First-principles data

Task: estimate the transition-state theory on r2SCAN+rVV10 result for the reaction [C2H5O]* + Mo(NtBu)2(NMe2)2 → NMe2* + [C2H5O]Mo(NtBu)2(NMe2) (Mo(NtBu)2(NMe2)2 = bis(tert-butylimido)bis(dimethylamido)molybdenum) at a full inhibitor layer of ethanol (bound by EtOH → C2H5O* + ½ H2; 6.7 per nm²) on bare TiN(100) (1.78 nm² cell, gas at 10 Pa) (remark: not checked against measurements; from a constrained structure, not a true saddle; the final products' energy is unknown; with estimated vibrations).
Answer: log10 of the net turnover frequency in s⁻¹ at 150 °C, neglecting competing reactions -55.0, log10 of the net turnover frequency in s⁻¹ at 250 °C, neglecting competing reactions -45.9 and log10 of the net turnover frequency in s⁻¹ at 350 °C, neglecting competing reactions -39.7

Task: estimate the transition-state theory on r2SCAN+rVV10 result for the reaction O-H* + HfI4 → O-HfI3* + HI at a full inhibitor layer of trimethoxy(propyl)silane (bound by Si(nPr)(OMe)3 + H* → SiC5H13O2* + CH4O; 2.8 per nm²) on a-SiO2 with a surface OH coverage of 4.1 per nm² (1.45 nm² periodic slab, gas held at 10 Pa) (remark: not checked against measurements; one patch of a glass that a learned potential made; the slab has a lower form; with estimated vibrations).
Answer: log10 of the net turnover frequency in s⁻¹ at 150 °C, neglecting competing reactions -16.1, log10 of the net turnover frequency in s⁻¹ at 250 °C, neglecting competing reactions -13.2 and log10 of the net turnover frequency in s⁻¹ at 350 °C, neglecting competing reactions -11.3

Q: What does transition-state theory on optB88-vdW//r2SCAN+rVV10 give for the reaction Hf(NMe2)4 → C8H23HfN4* + H* (by C-H scission; Hf(NMe2)4 = tetrakis(dimethylamido)hafnium) at a full inhibitor layer of bis(dimethylamino)dimethylsilane (bound by SiMe2(NMe2)2 → SiC6H17N2* + ½ H2; 0.7 per nm²) on clean (0001) facet of Co (1.47 nm² periodic slab, gas held at 10 Pa) (remark: not checked against measurements; assumes that the H is carried off; with estimated vibrations)?
A: The log10 of the net turnover frequency in s⁻¹ at 150 °C, neglecting competing reactions is -4.6, the log10 of the net turnover frequency in s⁻¹ at 250 °C, neglecting competing reactions is -2.1 and the log10 of the net turnover frequency in s⁻¹ at 350 °C, neglecting competing reactions is -2.6.

Q: What does transition-state theory on optB88-vdW//r2SCAN+rVV10 give for the reaction C4H12NSi* + H2O → C4H13NSi + OH* at a full inhibitor layer of bis(dimethylamino)dimethylsilane (bound by SiMe2(NMe2)2 → SiC4H12N* + C2H6N*; 1.3 per nm²) on clean (110) facet of W (1.48 nm² periodic slab, gas held at 10 Pa) (remark: r2SCAN+rVV10 missed its lab check on layers' densities and losses; the adsorbed product is no minimum; the loss may only thin the layer; the products lie above the transition state; with estimated vibrations)?
A: The log10 of the net turnover frequency in s⁻¹ at 150 °C, neglecting competing reactions is -11.7, the log10 of the net turnover frequency in s⁻¹ at 250 °C, neglecting competing reactions is -5.6, the log10 of the net turnover frequency in s⁻¹ at 350 °C, neglecting competing reactions is -1.6 and the log10 of the net turnover frequency in s⁻¹ at 450 °C, neglecting competing reactions is 0.3.

Task: estimate the transition-state theory on rev-vdW-DF2//r2SCAN+rVV10 result for the reaction Hf(NMe2)4 → C8H23HfN4* + H* (by C-H scission; Hf(NMe2)4 = tetrakis(dimethylamido)hafnium) at a full inhibitor layer of 1-octanethiol (bound by OctSH → C8H17S* + ½ H2; 6.1 per nm²), less one molecule per cell, on bare Cu(111) (1.48 nm² cell, gas at 10 Pa) (remark: not checked against measurements; from a constrained structure, not a true saddle; the final products' energy is unknown; with estimated vibrations).
Answer: log10 of the net turnover frequency in s⁻¹ at 150 °C, neglecting competing reactions -60.0, log10 of the net turnover frequency in s⁻¹ at 250 °C, neglecting competing reactions -49.6 and log10 of the net turnover frequency in s⁻¹ at 350 °C, neglecting competing reactions -42.5

Task: estimate the transition-state theory on rev-vdW-DF2//r2SCAN+rVV10 result for the reaction N-H* + Ru(EtCp)2 → N-Ru(EtCp)* + EtCpH (Ru(EtCp)2 = bis(ethylcyclopentadienyl)ruthenium) at a full inhibitor layer of dichlorodimethylsilane (bound by SiMe2Cl2 + H* → SiC2H6Cl* + HCl; 2.6 per nm²), less one molecule per cell, on NH2/NH-terminated amorphous Si3N4 (4.3 NH2/nm², 4.3 NH/nm²) (1.16 nm² periodic slab, gas held at 10 Pa) (remark: not checked against measurements; its edge-sharing tetrahedra may be unusually reactive; one patch of a glass that a learned potential made; the slab has a lower form; with estimated vibrations).
Answer: log10 of the net turnover frequency in s⁻¹ at 150 °C, neglecting competing reactions -23.4, log10 of the net turnover frequency in s⁻¹ at 250 °C, neglecting competing reactions -19.2 and log10 of the net turnover frequency in s⁻¹ at 350 °C, neglecting competing reactions -16.3

Task: estimate the transition-state theory on r2SCAN+rVV10 result for the reaction MoO2Br2 → MoBr* + O* + O* + Br* (in which further bonds part too) on clean (110) facet of Mo (1.12 nm² periodic slab, gas held at 10 Pa) (remark: this method missed its lab check on sticking probabilities; an upper limit; no saddle was found; other bonds change too; the adsorbed molecule has a nearly broken bond).
Answer: log10 of the net turnover frequency in s⁻¹ at 150 °C, neglecting competing reactions 4.2, log10 of the net turnover frequency in s⁻¹ at 250 °C, neglecting competing reactions 4.1, log10 of the net turnover frequency in s⁻¹ at 350 °C, neglecting competing reactions 4.1 and log10 of the net turnover frequency in s⁻¹ at 450 °C, neglecting competing reactions 4.1

Q: What does transition-state theory on rev-vdW-DF2//r2SCAN+rVV10 give for the reaction OH* + OctSH → C8H17S* + H2O (OctSH = 1-octanethiol) on a-Al2O3 with a surface OH coverage of 7.2 per nm² (2.22 nm² periodic slab, gas held at 10 Pa) (remark: this method missed its lab check on sticking probabilities; a lower path may exist; one patch of a glass that a learned potential made; the slab has a lower form)?
A: The log10 of the net turnover frequency in s⁻¹ at 150 °C, neglecting competing reactions is -2.5, the log10 of the net turnover frequency in s⁻¹ at 250 °C, neglecting competing reactions is -2.7, the log10 of the net turnover frequency in s⁻¹ at 350 °C, neglecting competing reactions is -2.8 and the log10 of the net turnover frequency in s⁻¹ at 450 °C, neglecting competing reactions is -2.8.

Q: What does transition-state theory on optB88-vdW//r2SCAN+rVV10 give for the reaction Ru(EtCp)2 → C14H17Ru* + H* (by C-H scission; Ru(EtCp)2 = bis(ethylcyclopentadienyl)ruthenium) at a full inhibitor layer of 1,2,4-triazole (bound by triazole → C2H3N3*; 3.8 per nm²), less one molecule per cell, on clean (0001) facet of Ru (1.57 nm² periodic slab, gas held at 10 Pa) (remark: not checked against measurements; assumes that the H is carried off; with estimated vibrations)?
A: The log10 of the net turnover frequency in s⁻¹ at 150 °C, neglecting competing reactions is 4.2, the log10 of the net turnover frequency in s⁻¹ at 250 °C, neglecting competing reactions is 3.8 and the log10 of the net turnover frequency in s⁻¹ at 350 °C, neglecting competing reactions is 3.2.

Q: What does transition-state theory on ωB97M-V//r2SCAN+rVV10 give for the reaction O-H* + HfCl4 → O-HfCl3* + HCl at a full inhibitor layer of butanal (bound by butanal + H* → C4H9O*; 3.0 per nm²), less one molecule per cell, on hydroxylated monoclinic ZrO2 (-111) surface with a bridging OH density of 4.5 nm⁻² (1.33 nm² periodic slab, gas held at 10 Pa) (remark: not checked against measurements; from a constrained structure, not a true saddle; the true top may be higher; with estimated vibrations)?
A: The log10 of the net turnover frequency in s⁻¹ at 150 °C, neglecting competing reactions is -1.2, the log10 of the net turnover frequency in s⁻¹ at 250 °C, neglecting competing reactions is 2.1 and the log10 of the net turnover frequency in s⁻¹ at 350 °C, neglecting competing reactions is 3.8.

Task: estimate the transition-state theory on rev-vdW-DF2//r2SCAN+rVV10 result for the reaction O-H* + MoCl5 → O-MoCl4* + HCl at a full inhibitor layer of aniline (bound by aniline + OH* → C6H6N* + H2O; 4.2 per nm²) on Cu2O(100) with 5.6 bridging OH per nm² (a model of copper's native oxide) (1.43 nm² cell, gas at 10 Pa) (remark: not checked against measurements; the adsorbed precursor is ionized, so this holds only at about one per cell; with estimated vibrations).
Answer: log10 of the net turnover frequency in s⁻¹ at 250 °C, neglecting competing reactions -15.2, log10 of the net turnover frequency in s⁻¹ at 400 °C, neglecting competing reactions -11.8 and log10 of the net turnover frequency in s⁻¹ at 550 °C, neglecting competing reactions -9.6

Q: What does transition-state theory on HSE06-D3(BJ)//r2SCAN+rVV10 give for the reaction Ru(tmm)(CO)3 → Ru(tmm)(CO)2* + CO (Ru(tmm)(CO)3 = tricarbonyl(trimethylenemethane)ruthenium) at a full inhibitor layer of acetic acid (bound by AcOH + OH* → C2H3O2* + H2O; 3.9 per nm²), less one molecule per cell, on a-Ta2O5 with a surface OH coverage of 4.7 per nm² (1.27 nm² periodic slab, gas held at 10 Pa) (remark: not checked against measurements; from a constrained structure, not a true saddle; one patch of a glass that a learned potential made; other bonds change too; the slab has a lower form; with estimated vibrations)?
A: The log10 of the net turnover frequency in s⁻¹ at 150 °C, neglecting competing reactions is -11.2, the log10 of the net turnover frequency in s⁻¹ at 250 °C, neglecting competing reactions is -8.9 and the log10 of the net turnover frequency in s⁻¹ at 350 °C, neglecting competing reactions is -7.6.